Calculated properties

We ran PET-OMat-S (machine-learned potential) on a neutral In interstitial in ZnIn2SnO6 (R3) (40-atom cell, from the pure elements) and found that its formation enthalpy is 3.89 eV. When neutral titanium on the aluminum site (Ti_Al) in monoclinic titanium aluminum antimonide Ti5AlSb2 (C2/c) (32-atom host supercell, chemical potentials taken from the elemental phases) is calculated with r2SCAN, the formation enthalpy is 2.02 eV. We ran PBEsol on neutral gallium on the chromium site (Ga_Cr) in rhombohedral zinc chromium gallium selenide Zn2Cr3GaSe8 (R-3m) (28-atom host supercell, chemical potentials taken from the elemental phases) (remark: not the ground state) and found that its formation enthalpy is 0.06 eV. When a neutral nitrogen monovacancy (V_N) (6-fold site) in hexagonal Zr5TaC2N4 (P-6m2) (48-atom host supercell, chemical potentials taken from the elemental phases) is calculated with PBEsol, the formation enthalpy is 3.19 eV. We ran PBEsol on neutral boron on the iron site (B_Fe) in tetragonal iron aluminum boride FeAl2B2 (P4/mbm) (40-atom host supercell, chemical potentials taken from the elemental phases) and found that its formation enthalpy is 3.15 eV. When a neutral Se vacancy (site 4 of 4) in Pb5Sn2Se7 (Immm) (28-atom cell, from the pure elements) is calculated with MACE-MPA-0 (machine-learned potential), the formation enthalpy is 1.96 eV. When a neutral Ge vacancy (site 1 of 3) in ZrCr6Ge6 (P6/mmm) (39-atom cell, from the pure elements) is calculated with r²SCAN+rVV10, the formation enthalpy is 2.73 eV. When a neutral oxygen monovacancy (V_O) (site 1 of 4) in triclinic KSO4 (P-1) (24-atom host supercell, chemical potentials taken from the elemental phases) is calculated with r²SCAN+D3(BJ), the formation enthalpy is -0.53 eV. When a neutral Ru interstitial in RuNiAl12 (Amm2) (28-atom cell, from the pure elements) is calculated with LDA (remark: doubtful: it includes the strain energy of another functional's geometry), the formation enthalpy is -0.57 eV. When a neutral P vacancy (site 2 of 3) in Ga8P5Sb3 (R3) (32-atom cell, from the pure elements) is calculated with SOGGA (remark: doubtful: it includes the strain energy of another functional's geometry), the formation enthalpy is 1.21 eV. We ran HSE06 on a neutral Cu vacancy (5-fold site) in Sr2MgCu3As4 (P-4m2) (40-atom cell, from the pure elements) (remark: doubtful: it includes the strain energy of another functional's geometry) and found that its formation enthalpy is 0.67 eV. We ran r2SCAN on a neutral H interstitial in Ta14WMo (P4/mmm) (32-atom cell, from the pure elements) and found that its formation enthalpy is -0.41 eV. We ran HSE06 on neutral yttrium on the aluminum site (Y_Al) (5-fold site) in orthorhombic Y-Pd-Au-Al compound Y2PdAuAl4 (Amm2) (32-atom host supercell, chemical potentials taken from the elemental phases) (remark: doubtful: it includes the strain energy of another functional's geometry) and found that its formation enthalpy is 1.76 eV. We ran optB88-vdW on a neutral Se vacancy (site 3 of 3) in Ca4MgSe5 (R-3m) (40-atom cell, from the pure elements) (remark: doubtful: it includes the strain energy of another functional's geometry) and found that its formation enthalpy is 4.58 eV. We ran r²SCAN+D3(BJ)-ATM on neutral vanadium on the indium site (site 1 of 2) in triclinic zinc indium vanadium oxide ZnIn2VO6 (P1) (30-atom host supercell, chemical potentials taken from the elemental phases) and found that its formation enthalpy is -1.90 eV. We ran r2SCAN on neutral phosphorus on the arsenic site (P_As) (next to 4 In) in orthorhombic In7AlP4As4 (Cmm2) (32-atom host supercell, chemical potentials taken from the elemental phases) and found that its formation enthalpy is 0.01 eV. We ran r2SCAN on a neutral aluminum monovacancy (v_Al) (site 2 of 2) in orthorhombic vanadium aluminum oxide VAl4O7 (Cmcm) (48-atom host supercell, chemical potentials taken from the elemental phases) and found that its formation enthalpy is 4.50 eV. We ran MACE-MPA-0 (machine-learned potential) on a neutral palladium monovacancy (V_Pd) (next to 4 Hf and 8 Pd) in tetragonal Hf-Fe-Pd compound HfFePd6 (P4/mmm) (32-atom host supercell, chemical potentials taken from the elemental phases) and found that its formation enthalpy is 2.01 eV. We ran PBEsol on a neutral Zn interstitial in CdZn7SeTe7 (Pm) (32-atom cell, from the pure elements) and found that its formation enthalpy is 1.84 eV. When a neutral silicon monovacancy (V_Si) in trigonal magnesium lanthanum silicide Mg6La2Si3 (P31m) (66-atom host supercell, chemical potentials taken from the elemental phases) is calculated with r²SCAN+SOC (remark: doubtful: it includes the strain energy of another functional's geometry), the formation enthalpy is 2.06 eV. When neutral selenium on the tellurium site (Se_Te) in triclinic CuTe2Se2 (P-1) (30-atom host supercell, chemical potentials taken from the elemental phases) is calculated with HSE06 (remark: doubtful: it includes the strain energy of another functional's geometry), the formation enthalpy is -0.03 eV. We ran BEEF-vdW on a neutral sulfur monovacancy (V_S) (site 1 of 5) in monoclinic Pb10S9Se (C2/m) (40-atom host supercell, chemical potentials taken from the elemental phases) (remark: doubtful: it includes the strain energy of another functional's geometry) and found that its formation enthalpy is 2.06 eV. When a neutral lanthanum monovacancy (V_La) (site 2 of 2) in tetragonal La-Ti-Pd compound La3TiPd12 (P4/mmm) (32-atom host supercell, chemical potentials taken from the elemental phases) is calculated with r2SCAN, the formation enthalpy is 4.82 eV. When a neutral Fe vacancy (site 2 of 3) in Fe3PdNi4 (Pmma) (32-atom cell, from the pure elements) is calculated with PBEsol, the formation enthalpy is 1.89 eV.